{"compound": "amorphous SiO2 surface with a coverage of 4.1 OH/nm²", "system": "etch step (*O)3SiF + HCl(g) + NH3(g) → (*O)2SiClF + *OH + NH3(g) (HCl breaking the Si-O back bond, with NH3 as the proton's relay), at the Si that starts bonded to F at 1.58, O at 1.60, O at 1.61 and O at 1.63 Å, whose 1.63 Å bond breaks, 1.45 nm² cell", "method": "r2SCAN+rVV10", "remark": "a proton is already shared or passed in the adsorbed state; one patch of a glass that a learned potential made; one site of one small amorphous model; the reference surface relaxed to a lower form; the surface is metastable, as it has a lower form", "zero-point energy correction to the co-adsorption energy of the two reactant molecules [eV]": 0.25}